| Compound | System | Theory | Remark | Thermochemical threshold Eth(0 K) [eV] |
|---|---|---|---|---|
| Cl atom loss from gaseous NiCl2(thf) upon electron attachment to leave NiCl(thf)⁻ as weakly associated fragments | thf: tetrahydrofuran | r²SCAN-D4//ωB97X-D3(BJ) | not checked against measurements; a ground state's spin is unsure | 3.30 |
| Ir⁻ production from gas-phase IrO by electron attachment with O atom loss | - | r²SCAN-D4//ωB97X-D3(BJ) | not checked against measurements; a ground state's spin is unsure | 3.35 |
| gas-phase dissociative electron attachment e⁻ + Ta(iPr)Cl4 → Ta(iPr)Cl3⁻ + Cl | - | PBE0-D3(BJ)//ωB97X-D3(BJ) | not checked against measurements | 2.50 |
| IrF2⁺ formation from gas-phase IrHF2 (e⁻ + IrHF2 → IrF2⁺ + H + 2e⁻) | - | ωB97M-V//ωB97X-D3(BJ) | not checked against measurements | 13.32 |